Calculated properties

| Formula | Symmetry | System | Theory | Remark | Result |
|---|---|---|---|---|---|
| pristine Ru(0001) | - | Cl atom (in Cl3OW; bonded to W, and to 2 Ru of the surface) of reacted WOCl4 (split into Cl3OW (on Ru) and Cl (on Ru)), coverage 0.99 × 10¹⁴ cm⁻² | r2SCAN ΔSCF on r2SCAN+rVV10 geometries | its lab check passed, but had no case like this; other products may be lower | chlorine 2p3/2 electron binding energy below the Fermi level after calibration against a single experimental peak 198.68 eV |
| free-standing HfO2 slab (parent phase: tetragonal P42/nmc, orientation: (101), cation layers: 6) | - | indexed on a 3.6 × 3.6 × 5.2 Å cell, bare, doped with 1 Si for Hf per 45 Å² cell, dopants in the second cation layer | PBEsol on r2SCAN+rVV10 geometries | not checked against measurements | reaction energy for Si doping from alpha-cristobalite, expelling monoclinic-phase HfO2 0.625 eV per Si; E_vac offset change vs. undoped film (dopant-side face − far face) 0.17 eV |
| Si dangling bond back-bonded to three Si atoms near the Si2N2O/Si(001) interface | - | 1.0 Å deep in Si, measured from interface 2 | r2SCAN meta-GGA | one site in one model; the same calculation in HSE06 failed its lab check | U_eff = E(q+1) + E(q−1) − 2E(q) at q = 0 0.95 eV |
| CaAg2Ge2 | I4/mmm | r2SCAN structure | HSE06 + Boltzmann transport with a constant relaxation time | the same calculation in r2SCAN missed its lab check on Hall coefficients for a constant mean free path; the mean Hall coefficient's sign depends on the scattering that is assumed | ordinary Hall coefficient for B ∥ a and ωcτ ≪ 1 at 295 K (RH < 0 for electrons) -1.46 ×10⁻¹⁰ m³/C; ordinary Hall resistivity per unit field ρH/B at 295 K for weak B along c (negative for electron-like conduction) -0.421 ×10⁻¹⁰ m³/C; 295 K ordinary Hall coeff. (low field, avg. over directions, − for electrons, + for holes) -1.11 ×10⁻¹⁰ m³/C |
| Pca2_1 Hf0.5Zr0.5O2(001) ferroelectric capacitor with Si-terminated CoSi2(001) electrodes under short-circuit boundary conditions | - | 6 cation planes thick, ordered alloy, fluorite-type CoSi2 strained to fit the film, abrupt single-domain model, polarization counted from cubic fluorite, planes counted from the interface that the polarization points away from | r2SCAN+rVV10 | not checked against measurements; the electrode is strained by up to 5.1% | out-of-plane polar offset Δz(cation–anion) at cation plane 2 0.29 angstrom; out-of-plane polar offset Δz(cation–anion) at cation plane 3 0.29 angstrom; out-of-plane polar offset Δz(cation–anion) at cation plane 4 0.30 angstrom; out-of-plane polar offset Δz(cation–anion) at cation plane 5 0.28 angstrom |
| isolated C⁰–Xe⁰ atom pair | - | lowest state found, E(AB) − E(A) − E(B) | scalar-relativistic CCSD(T) | not checked against measurements | two-body interaction energy at 1.6 Å separation 5.068 eV; two-body interaction energy at 1.8 Å separation 2.041 eV; two-body interaction energy at 2 Å separation 0.788 eV; two-body interaction energy at 2.2 Å separation 0.269 eV; two-body interaction energy at 2.4 Å separation 0.059 eV |
| the reaction Mo(N(CH3)2)4(g) + 8 O2(g) → Mo(s) + 8 CO2(g) + 12 H2(g) + 2 N2(g) | - | - | optB88-vdW//rev-vdW-DF2 | this method missed its lab check, putting depositions too far uphill | electronic contribution to the reaction energy -28.92 eV; ΔG_rxn (200 °C, each gas at 1 bar) -38.58 eV; ΔG_rxn (300 °C, each gas at 1 bar) -40.13 eV; ΔG_rxn (400 °C, each gas at 1 bar) -41.72 eV |
| amorphous InGaZnO4 of low density (4.75 g/cm³) | - | Ga atom (bonded to 4 O; 2.81 Å from the defect) at interstitial H (charge -1; as H on metal; nearest metals Ga at 1.6 Å, Ga at 2.0 Å, Ga at 2.8 Å, Zn at 3.3 Å and In at 3.4 Å) | HSE06 on r2SCAN geometries | such values missed their lab check; a learned potential made the glass; usually not the lowest form at this charge | ⁷¹Ga C_Q -19.7 MHz |